Calculated properties

With ωB97M-V//ωB97X-D3(BJ), we obtain for gaseous GaCl2 (name: gallium dichloride) a proportion of Ga 4s character in the vertically ionised molecular orbital of 40 %, a proportion of Cl 3p character in the vertically ionised molecular orbital of 38 %, a proportion of Ga 4p character in the vertically ionised molecular orbital of 16 %, a share of the vertical-ionization hole orbital not accounted for by the isolated atoms' occupied shells of 6 % and an RMS radius of the vertically ionized orbital of 1.9 Å.
With RPBE, we obtain for a vanadium interstitial in VSi₂ in #180 (remark: the same calculation in r2SCAN missed its lab check on diffusion in compounds) a migration energy along the c axis of 1.14 eV and an activation energy for diffusion along c (formation + migration), stoichiometric crystal at 300 °C of 6.47 eV.
With DFT-PBEsol, we obtain for Cl migration by the interstitial mechanism in rhombohedral LaAlO3 in R-3c (path: the lowest for long-range travel, charge +1) (remark: not checked against measurements) an activation barrier for hopping of 1.47 eV.
Calculations on SiH2(NHtBu)2 adsorbed on Si0.5Ge0.5(100)-(2×1), with one H on each dimer atom (adsorbed without dissociation, 0.41/nm²) with r2SCAN+rVV10 (remark: one random arrangement of the alloy) yield a deformation energy of the substrate of 0.01 eV, an adsorbate strain energy (distortion/interaction analysis) of 0.01 eV, an interaction energy of adsorbate and substrate frozen in their adsorbed geometries of -0.54 eV and a dispersion component of the adsorption energy from the nonlocal correlation functional of -0.43 eV.
Calculations on the reaction Y* + 3 F* + Al(CH3)3(g) → Y vacancy + YF2(CH3)(g) + AlF(CH3)2(g) at a top Y atom (originally bonded to 3 O and 3 F) on fluorinated bixbyite Y2O3(111), with 3.1 F per nm² (1.94 nm² cell) with HSE06-D3(BJ)//r2SCAN+rVV10 (remark: r2SCAN+rVV10 missed its lab check on which materials etch) yield a ΔE_overall per atom removed of 9.13 eV.
Calculations on a single Ru adatom on Co(0001) with Pt in a quarter of its top layer with r2SCAN+rVV10 (remark: this method missed its lab check on metal adatoms; the added element's arrangement is assumed) yield a ΔE_ads from the free atom (negative = exothermic) of -4.846 eV.
Calculations on an isolated neutral Si–Ga atom pair (lowest-energy state found, zero impact parameter, as a function of c.m. collision energy) with scalar-relativistic LDA (remark: not checked against measurements) yield a distance of closest approach at 1 eV of 1.687 Å, a distance of closest approach at 3 eV of 1.594 Å, a distance of closest approach at 10 eV of 1.410 Å, a distance of closest approach at 30 eV of 1.172 Å, a distance of closest approach at 100 eV of 0.898 Å and a distance of closest approach at 300 eV of 0.688 Å.
With DFT (r2SCAN), we obtain for slip by 1/6[11-2] on (111) in BN in F-43m (in the glide set, under 3% tensile strain along the plane's normal, counting the work against that constant stress) a Burgers vector magnitude of the slip of 1.474 Å.
Calculations on As on Zn's site in wurtzite ZnO in P63mc (charge +2, spin 1/2, about C3v symmetry, nucleus: O with 4 Zn at 1.96 to 2.03 Å, 3.1 Å from the atom with the most spin) with PBEsol on HSE06 geometries (remark: this charge is never the stable one) yield an isotropic hyperfine parameter a for ¹⁷O of -10.4 MHz, an anisotropic ¹⁷O hyperfine coupling constant b (A∥ = a + 2b) of -2.23 MHz, a CQ(¹⁷O) of 0.36 MHz and a net spin within the atom's Voronoi cell of 0.016 electrons.
Calculations on an O atom (bonded to 2 In, 1 Ga and 1 Zn; 3.15 Å from the defect) at interstitial H (charge -1; as a hydroxyl; nearest metals Zn at 2.5 Å, In at 2.7 Å, Ga at 2.8 Å, In at 2.8 Å and In at 3.0 Å) in amorphous 1:3:2 indium-gallium-zinc oxide with DFT (r2SCAN) (remark: such values missed their lab check; a learned potential made the glass; metals trap two of the electrons, and in HSE06 such forms are almost never as stable as charge +1; includes a lasting rearrangement of the glass) yield a ¹⁷O NMR quadrupolar coupling parameter C_Q of 3.64 MHz and a ηQ of 0.60.
With RPBE//rev-vdW-DF2, we obtain for the PO(a) → O(a) + P(a) dissociation step on the Al/Ni-terminated NiAl(110) facet a forward barrier Ea,fwd, referenced to the adsorbed reactant of 0.29 eV.
Calculations on a Si atom (bonded to 3 C and Cl) of intact adsorbed SiMe3Cl on clean AlN(101̄0) (adsorbate coverage of 1.08 per nm²) with r2SCAN ΔSCF on r2SCAN+rVV10 geometries (remark: not checked against measurements; at best metastable, as a reacted form is lower) yield a Si 2p3/2 BE shift referenced to Si attached to 3 C and one Cl in chlorotrimethylsilane vapor of -0.04 eV, an initial-state part of the Si 2p3/2 shift (relative to Si bonded to 3 C and Cl in gaseous SiMe3Cl) of 1.12 eV and a final-state (screening) part of the Si 2p3/2 shift (relative to Si bonded to 3 C and Cl in gaseous SiMe3Cl) of -1.16 eV.